Calculated properties

Within r²SCAN+rVV10 shifted to the HSE06 gap, Ga<sub>4</sub>MnHgSe<sub>8</sub> (space group No. 5) is found to have a refractive index in the long-wavelength limit of 2.64, an optical permittivity ε<sub>opt</sub> of 6.95, a refractive index n (λ = 589 nm) of 2.93, a long-wavelength birefringence of 0.024, a double refraction for 589 nm light of 0.063 and a direct optical absorption onset E<sub>onset</sub> at 1 μm⁻¹ of 2.21 eV. Al<sub>2</sub>Pt<sub>2</sub>Ca<sub>3</sub> (space group No. 57) was studied in DFT-r2SCAN, where its worst-axis ρ<sub>0λ</sub> equals 66.5 ×10⁻¹⁶ Ω m². Within DFT-r2SCAN, Sn<sub>2</sub>CuPtLa (space group No. 11) is found to have a plasma frequency of 4.90 eV, a v<sub>F</sub>,rms of 7.16 ×10⁵ m/s, a product of resistivity and mean free path of 15.3 ×10⁻¹⁶ Ω m², a ħω_p,min of 3.90 eV, a maximum plasma energy ħω_p of 5.39 eV and a ρλ along the most favorable axis of 12.8 ×10⁻¹⁶ Ω m². Within r²SCAN+U, InCr2VO6 (space group R3) is found to have a mean atomic spin moment of vanadium including its induced spin density of 2 μB.